ZrMnC (#119)
functional: PET-OMat-S (machine-learned potential)
bulk modulus: 134 GPa

InAlPBi (Pmm2)
functional: revPBE+D3(BJ)
bulk modulus: 55 GPa